{"formula": "tetragonal Zr2Nb5Zn", "sg": "P4/mmm", "xc": "r2SCAN meta-GGA", "volume [Å^3/atom]": 18.8}